First-principles data

polar orthorhombic (Pca21) ZrO2 with Al on 6.25% of the cation sites and compensating vacancies on 1.56% of the O sites, polar-phase (001) in-plane lattice, ε_∥ = -1%, this phase in its lowest-energy epitaxial orientation, single quasirandom Zr30Al2O63 supercell
functional: PBEsol
remark: not checked against measurements
short lattice constant of the pseudocubic cell: 4.983 Å
median of the three pseudocubic lattice parameters: 5.088 Å
long-axis lattice parameter of the pseudocubic cell: 5.188 Å

Mg substituting for Ru at the Σ3 (112)[1-10] symmetric tilt grain boundary in CsCl-type RuAl, 1.15 solute atoms/nm²
functional: LAK + Landauer transport
remark: the same calculation in r2SCAN missed its lab check on pure metals' clean boundaries; may not be converged
segregation-induced change in GB specific resistance: 0.245 fΩ m²
resistance–area product (RA): 0.942 fΩ m²
1 − T̄ (T̄ = mean electron transmission probability): 56.2 %
Landauer conductance divided by cross-sectional area: 0.5969 ×10¹⁵ S/m²

surface reaction RuH(PF3)_ads → RuH_ads + PF3_ads over Ru(0001)
functional: rev-vdW-DF2
remark: the barrier may be far too high, as the path may not begin at the reactant's lowest pose; the path may not begin at the reactant's pose; the saddle is mainly another motion than the bond's breaking
Ru-F bond length in the transition state (breaking bond): 2.27 Å
absolute value of the transition-state imaginary frequency, frozen slab: 38 cm-1
transition-state net Bader charge of the adsorbate: -0.18 e
zero-point energy correction to the forward activation energy: -0.01 eV

monoclinic ZrO2 (space group P21/c), interstitial C, charge +3, spin 1/2, about C1 symmetry, nucleus: Zr with 7 O at 2.02 to 2.37 Å, 4.56 Å from the atom with the most spin
functional: DD-PBE0 on HSE06 geometries
remark: this charge is never the stable one
quadrupole interaction constant eQV_zz/h for zirconium-91: -38.8 MHz
Voronoi spin population of the atom: 0.006 electrons